Within r2SCAN, Ba2MoN3 (space group No. 2) is found to have a ΔH_f of -1.0 eV/atom.
La3Pt4Al4 (space group Immm) was studied in r2SCAN, where its ΔH_f equals -1.2 eV/atom.
Within r2SCAN, ZrTi3N (space group No. 221) is found to have a ΔH_f of -0.7 eV/atom.
SrLaAl4 (space group R-3m) was studied in r2SCAN, where its ΔH_f equals -0.4 eV/atom.
LaSbS3 (space group Pna21) was studied in r2SCAN, where its ΔH_f equals -1.4 eV/atom.
Within r2SCAN, Ti4As3 (space group No. 220) is found to have a ΔH_f of -1.0 eV/atom.
TaW2B4 (space group Immm) was studied in r2SCAN, where its ΔH_f equals -0.5 eV/atom.
Within r2SCAN, Ca4AuZn3 (space group No. 123) is found to have a ΔH_f of -0.4 eV/atom.
HoGaO3 (space group No. 62) was studied in r2SCAN, where its ΔH_f equals -3.0 eV/atom.
Within r2SCAN, Sc3Hf2Sb3 (space group No. 193) is found to have a ΔH_f of -0.8 eV/atom.
Within r2SCAN, AcAu3Ge (space group No. 107) is found to have a ΔH_f of -0.6 eV/atom.
Within r²SCANh, TiSi26C27 (space group F-43m) is found to have a ΔH_f of -0.3 eV/atom.
RbCuIn6 (space group No. 123) was studied in r2SCAN, where its ΔH_f equals -0.1 eV/atom.
Within r2SCAN, Fe6Zn2C (space group No. 225) is found to have a ΔH_f of 0.1 eV/atom.
CaMg31Ge16 (space group No. 217) was studied in B3LYP, where its ΔH_f equals -0.4 eV/atom.
Zn2InPN4 (space group No. 7) was studied in r²SCAN+rVV10, where its ΔH_f equals -0.5 eV/atom.
Hf8C7 (space group No. 225) was studied in r2SCAN, where its ΔH_f equals -1.0 eV/atom.
Within r²SCANh, Er3Cu3Sb4 (space group I-43d) is found to have a ΔH_f of -0.9 eV/atom.
Within r2SCAN, Mn7GeN2 (space group No. 123) is found to have a ΔH_f of -0.3 eV/atom.
Ni5Ga6 (space group Immm) was studied in r2SCAN, where its ΔH_f equals -0.4 eV/atom.
CaGeSe2 (space group Pm) was studied in r²SCAN+rVV10, where its ΔH_f equals -1.3 eV/atom.
Within r2SCAN, arsenic anhydride (space group No. 19) is found to have a ΔH_f of -1.2 eV/atom. Measurements on As2O5 (P212121) find a formation enthalpy of -921 kJ/mol (298 K).
Within r2SCAN, BiAl31N32 (space group P-43m) is found to have a ΔH_f of -1.5 eV/atom.
Within r2SCAN, NdBi2O4Cl (space group No. 123) is found to have a ΔH_f of -2.2 eV/atom.